| formula | symmetry | case | theory | substitution energy E$_{sub}$ [eV] |
|---|---|---|---|---|
| L10 NiPt | P4/mmm | Pd substituting for Pt, 1 in 16 | PET-OMat-S (machine-learned potential) | 0.21 |